* Ir (Fm-3m), unsupported (111) film with a thickness of 0.67 nm, made, thickness: 3 atomic layers, top-side adsorbate: ordered Cl at 7.8 atoms/nm², temperature: 300 K, transport direction: [1-21]: RPBE on rescaled r2SCAN geometries (remark: not checked against measurements; the adsorbed atoms are so close that they probably repel and overlap) ballistic Landauer conductance per width 14.1 G₀/nm, area-normalized ballistic conductance 1.62 ×10¹⁵ S/m², (G_bal/A)/(G_bal/A)_bulk 0.821, σ/σ_bulk in the constant relaxation time approximation with τ = τ_bulk 0.615, ballistic conductance relative to the clean film along the same crystal direction 0.804
* Rh (Fm-3m), unsupported (100) film with a thickness of 1.71 nm, made, 9-monolayer film, J ∥ [011], 300 K: r2SCAN (remark: not checked against measurements) Sharvin conductance per width GSh/W at a Fermi-level offset of -0.2 eV 40.1 G₀/nm, Sharvin conductance per width GSh/W at a Fermi-level offset of -0.1 eV 37.9 G₀/nm, Sharvin conductance per width GSh/W at a Fermi-level offset of +0.1 eV 40.6 G₀/nm, Sharvin conductance per width GSh/W at a Fermi-level offset of +0.2 eV 40.3 G₀/nm
* Ru (P63/mmc), unsupported (10-10) film with a thickness of 1.88 nm, made, 16 atomic layers thick, both Ru surface layers 0.78 Å above the subsurface layer as cut, current in the [1-210] direction at 300 K: RPBE on rescaled r2SCAN geometries (remark: not checked against measurements; functionals differ widely on its moments) ballistic Landauer conductance per width 30.9 G₀/nm, area-normalized ballistic conductance 1.26 ×10¹⁵ S/m², (G_bal/A)/(G_bal/A)_bulk 0.881, σ/σ_bulk in the constant relaxation time approximation with τ = τ_bulk 0.681, majority-spin ballistic conductance fraction G_maj/(G_maj + G_min) 51 %
* Cu (Fm-3m), unsupported (110) film with a thickness of 0.76 nm, made, 6-monolayer film, J ∥ [001], 300 K: PBEsol on rescaled r2SCAN geometries (remark: not checked against measurements) ballistic Landauer conductance per width 10.3 G₀/nm, area-normalized ballistic conductance 1.06 ×10¹⁵ S/m², (G_bal/A)/(G_bal/A)_bulk 0.947, σ/σ_bulk in the constant relaxation time approximation with τ = τ_bulk 0.772